DFT results

MnPtNi2 [P4/mmm], pressure: 2.5 GPa
functional: DFT-PBEsol
DOS within ~0.2 eV of EF: 1.064 states/eV per atom
mean Fermi speed: 2.747 10⁵ m/s
electron spin polarization in an energy window around EF: 19.27 %
maximum local spin moment: 3.266 μ_B

CsRbVF2Br4 [I-4m2]
functional: hybrid DFT (HSE06)
lattice constant a: 7.742 Å
unit cell dimension c: 9.897 Å
calculated density: 3.510 g/cc
average nearest-neighbour interatomic distance: 2.530 Å

TiSeS4 [P2/m], biaxial ε∥ = -3.6%, (100) plane
functional: r2SCAN0
calculated smallest direct gap: 1.844 eV
median photon energy hν for optical transitions: 4.409 eV

Ti3SnO8 [P2], uniaxial strain ∥ [100]: +0.75%
functional: DFT (r2SCAN)
hole effective mass (harmonic mean over directions): 2.155 m_0
elastic strain energy: 0.338 meV atom⁻¹
uniaxial stress (tension positive): 1.492 GPa

SrGeV2O8 [P-3]
functional: DFT (r2SCAN)
remark: doubtful
hole effective mass (harmonic mean over directions): 2.705 m_0

W3Mo4 [I4/mmm]
functional: EAM (force field)
K0: 295 GPa

YbMnIn5 [P4/mmm]
functional: DFT (r2SCAN)
remark: 4f moments left out
maximum local spin moment: 3.736 μ_B

Zr2Te [Cmcm]
functional: HSEsol+SOC
calculated band gap Eg: 0.00 eV

Ni2AuIn [P4/mmm]
functional: DFT-PBEsol
K0: 172 GPa

C10H6Al2F4N4 [C2/m], fixed C10H6Ga2F4N4 cell
functional: HSE06+D3
calculated smallest direct gap: 5.026 eV

CaAuBi [P6_3mc], biaxially strained by +3% in the (0001) plane, cell otherwise fixed
functional: hybrid DFT (HSE06)
calculated band gap Eg: 0.00 eV

PtSbSe [P213]
functional: hybrid DFT (HSE06)
DOS within ~0.4 eV of EF: 0.330 states/eV per atom